DFT results

[PBEsol] tetragonal intermetallic YTi2Ga2 in I4/mmm, No. 139, (100) surface, thickness t = 8.0 Å: DOS near E_F (about ±0.2 eV) = 1.092 states/eV per atom, spin polarization near the Fermi level = 11.73 %, largest local magnetic moment (spin contribution) = 1.054 μB
[HSE03] tetragonal intermetallic Ta5Rh4Pd in P4/mmm, No. 123, (101) surface, thickness t = 8.4 Å (remark: doubtful: it includes the strain energy of another functional's geometry): surface energy per unit area = 2.72 J/m2
[SCAN] L12 TiIr3, titanium-site lutetium, 1-in-8 replacement (remark: doubtful: it includes the strain energy of another functional's geometry): substitution energy = 1.52 eV
[MACE-MPA-0 (machine-learned potential)] tetragonal intermetallic NbW in P4/nmm, No. 129, (110) surface, thickness t = 11.2 Å: surface energy per unit area = 3.14 J/m2
[HISS] K2CdSnS4 in C2, (100) surface, 7.1 Å film: computed direct gap E_g,dir = 3.458 eV
[LDA] CaZn2GaSi in I-4m2, (100) surface, 6.0 Å film: work function Φ = 4.06 eV
[r2SCAN] orthorhombic intermetallic Ag3Pd3Sn2 in Pmm2, No. 25: volume per atom = 17.2 Å^3/atom
[optB88-vdW] rhombohedral WRu3Ge4 (tungsten ruthenium germanide) in R3, No. 146, neutral ruthenium-on-tungsten antisite, 32-atom simulation cell, with respect to the elemental phases (remark: doubtful: it includes the strain energy of another functional's geometry): ΔE_f = -1.03 eV
[DD-r2SCANH] Ca3Y3P3Te2S in Cm: computed bandgap = 1.49 eV
[HSE06] tetragonal ZrOS in P4/nmm, neutral O vacancy, 24-atom cell, from the pure elements (remark: doubtful: it includes the strain energy of another functional's geometry): ΔE_f = 4.64 eV
[r2SCAN] orthorhombic intermetallic YAu in Cmcm, No. 63, (100) surface, thickness t = 9.2 Å: DOS near E_F (about ±0.2 eV) = 0.603 states/eV per atom
[r2SCAN] monoclinic Ag2Te2Se in C2/m, No. 12, (001) surface, thickness t = 17.1 Å: computed bandgap = 0.00 eV
[r2SCAN] orthorhombic intermetallic Zr3Fe in Cmcm, No. 63, (100) surface, thickness t = 8.1 Å: DOS near E_F (about ±0.2 eV) = 0.944 states/eV per atom, spin polarization near the Fermi level = -8.49 %, largest local magnetic moment (spin contribution) = 2.633 μB
[PBEsol] orthorhombic ZrPdSb (zirconium palladium antimonide) in Pnma, No. 62, (001) surface, thickness t = 15.8 Å: computed bandgap = 0.00 eV
[HSE06] rhombohedral ZnIn4P4S in R3m, No. 160, (11-20) surface, thickness t = 6.2 Å: electron affinity χ = 4.33 eV
[PBEsol] monoclinic Y2ScInN4 (yttrium scandium indium nitride) in C2/m, No. 12, indium-site cadmium, 1-in-4 replacement: substitution energy = 1.51 eV
[r2SCAN] monoclinic HfTa3C2 (hafnium tantalum carbide) in C2/m, No. 12: E_form = -0.72 eV/atom
[PBEsol] monoclinic Y8Bi2Te3S3 in C2/m, No. 12: E_form = -1.48 eV/atom
[PBEsol] tetragonal intermetallic Mn2Co3Ni3 in P4mm, No. 99, neutral nickel-on-cobalt antisite (next to 4 Co, 4 Mn and 4 Ni), 32-atom simulation cell, with respect to the elemental phases: ΔE_f = 0.07 eV
[SG4] monoclinic intermetallic Pt2CoNiAl6 in Pm, No. 6: computed bandgap = 0.00 eV
[PBEsol] HfZr2AlC in Cmc21: computed bandgap = 0.00 eV
[PBEsol] SrMgCu2 in P63/mmc, neutral Cu interstitial, 32-atom cell, from the pure elements: ΔE_f = 0.76 eV
[r2SCAN] Zr3V2C5 in C2/m, neutral Zr vacancy (site 2 of 2), 30-atom cell: average outward displacement of the defect's nearest neighbors = 0.121 Å, maximum atomic displacement in the host lattice = 0.202 Å
[r2SCAN] trigonal Sr2YS3 (strontium yttrium sulfide) in P-3m1, No. 164, neutral xenon interstitial, 24-atom simulation cell: maximum atomic displacement in the host lattice = 2.216 Å
[r2SCAN] intermetallic TaIr2, (010)-oriented slab, ca. 12 Å thick, outermost iridium exchanged for cobalt: DOS near E_F (about ±0.2 eV) = 0.516 states/eV per atom, spin polarization near the Fermi level = -18.36 %, largest local magnetic moment (spin contribution) = 1.660 μB
[PBEsol] CaBiS2Br in C2/m, (110) surface, 7.7 Å film: surface energy per unit area = 0.42 J/m2
[PBEsol+DMFT] ZrCrNi4 in F-43m (remark: not the ground state): long-time d-shell moment in the paramagnet (maximum over sites) = 4.083 μB, largest instantaneous d-shell magnetic moment = 4.208 μB
[r2SCAN] rhombohedral Zn7S4Te3 in R3m, No. 160, neutral copper interstitial, 42-atom simulation cell, with respect to the elemental phases: ΔE_f = 2.49 eV
[BLYP] intermetallic Ta4Au, (001)-oriented slab, around 11 Å thick, {110} surface in the parent cubic setting, substitutional V on the outermost Ta sites: DOS near E_F (about ±0.2 eV) = 1.431 states/eV per atom
[PBEsol] orthorhombic Ag5SbS4 in Cmc21, No. 36, antimony-site titanium, 1-in-4 replacement: net magnetic moment of the simulation cell (spin only) = 1 μB, largest local magnetic moment (spin contribution) = 0.487 μB
[r2SCAN] monoclinic HfCl2Br2 in P2/c, No. 13, bromine-site sulfur, 1-in-12 replacement (remark: doubtful: it includes the strain energy of another functional's geometry): substitution energy = 2.36 eV
[HSE06] V2AlC in R3m, (11-20) surface, 5.8 Å film: work function Φ = 4.15 eV